{"compound": "Cd7Si3Se13", "space_group": "R3", "method": "r2SCAN+rVV10", "magnetization M [μB per atom]": 0.00}
{"compound": "BeSiP2", "space_group": "Pca21", "method": "HSE06", "theoretical smallest direct band-gap energy E_g,dir [eV]": 2.10}